K5Sc6Zr12O12N12 [C2/m]
functional: r2SCAN meta-GGA
density: 5.14 g/cm3
cohesive energy E_c: 6.50 eV/atom
total density of states (TDOS) at E_F: 0.108 per eV per atom

Y16AgGa15O48 [P-1]
functional: r2SCANh
density: 6.31 g/cm3
ΔE vs. competing phases: 46 meV per atom

YZrGe2 [P21/m]
functional: r2SCAN meta-GGA
density: 6.54 g/cm3
ΔE vs. competing phases: 18 meV per atom
cohesive energy E_c: 5.30 eV/atom
total density of states (TDOS) at E_F: 0.35 per eV per atom

Li9Hf27N32 [R-3m]
functional: r2SCAN meta-GGA
density: 11.79 g/cm3
ΔE vs. competing phases: 13 meV per atom
cohesive energy E_c: 6.73 eV/atom
total density of states (TDOS) at E_F: 0.13 per eV per atom

ZrGe2 [Fddd]
functional: r2SCAN meta-GGA
density: 7.24 g/cm3
ΔE vs. competing phases: 90 meV per atom
cohesive energy E_c: 5.02 eV/atom
total density of states (TDOS) at E_F: 0.33 per eV per atom

In4SnBi2Te [P4mm]
functional: r2SCAN+rVV10
density: 7.84 g/cm3
ΔE vs. competing phases: 81 meV per atom
cohesive energy E_c: 2.76 eV/atom
total density of states (TDOS) at E_F: 0.41 per eV per atom

Cs2MgAu9 [Pmm2]
functional: DFT (PBEsol)
density: 12.80 g/cm3
ΔE vs. competing phases: 104 meV per atom
total density of states (TDOS) at E_F: 0.34 per eV per atom

TlV15F48 [P-1]
functional: r2SCAN+U
density: 3.86 g/cm3
ΔE vs. competing phases: 18 meV per atom

GaMoO3 [R-3]
functional: r2SCAN+U
density: 6.56 g/cm3
ΔE vs. competing phases: 25 meV per atom

Ag2Ge13O24 [P2/m]
functional: r2SCAN meta-GGA
density: 6.44 g/cm3
ΔE vs. competing phases: 32 meV per atom
cohesive energy E_c: 4.83 eV/atom
total density of states (TDOS) at E_F: 0.04 per eV per atom

BaLaPd4GeSi3 [P4/mbm]
functional: r2SCAN meta-GGA
density: 7.16 g/cm3
cohesive energy E_c: 4.83 eV/atom
total density of states (TDOS) at E_F: 0.397 per eV per atom

PbO2 [I41/amd]
functional: r2SCAN meta-GGA
density: 8.27 g/cm3
ΔE vs. competing phases: 76 meV per atom
cohesive energy E_c: 3.72 eV/atom
measured: PbO2 (plattnerite, P42/mnm): density = 9.375 g/cm³ (given as specific gravity); PbO2 (rutile, P42/mnm): cohesive energy = 232.3 kcal/mol

K2HfZr3N6 [Amm2]
functional: r2SCAN meta-GGA
density: 5.44 g/cm3
ΔE vs. competing phases: 3 meV per atom
cohesive energy E_c: 6.05 eV/atom

KLiCa2Mn2V4(PO4)6 [P1]
functional: r2SCAN+U
density: 3.59 g/cm3
ΔE vs. competing phases: 25 meV per atom

TlBeAlO4 [Pnma]
functional: r2SCAN meta-GGA
density: 6.96 g/cm3
ΔE vs. competing phases: 33 meV per atom
cohesive energy E_c: 5.25 eV/atom

Cu4Al [I4/m]
functional: r2SCAN meta-GGA
density: 7.83 g/cm3
ΔE vs. competing phases: 6 meV per atom
cohesive energy E_c: 3.99 eV/atom
total density of states (TDOS) at E_F: 0.28 per eV per atom